- Cr5CuSe8 (space group I-4m2), Zn(Cr) center (4-fold site), 1 in 10: r2SCAN N(E) within ~0.4 eV of E_F 0.273 states/eV per atom, spin polarisation of the electronic states near the Fermi level 69.79 %, total spin magnetic moment of the cell 26.03 μB, max. atomic spin moment m_s 3.333 μB
- WTa7C4 (space group Pm), vanadium replacing Ta (site 5 of 7), 1 in 14: r2SCAN N(E) within ~0.4 eV of E_F 0.327 states/eV per atom